According to r2SCAN+rVV10, C17H13NO (P-1, No. 2) has a ⟨V_Bader⟩(C) of 10.7 Å^3, a ⟨V_Bader⟩(H) of 6.2 Å^3, a ⟨V_Bader⟩(O) of 17.3 Å^3 and a ⟨V_Bader⟩(N) of 13.3 Å^3.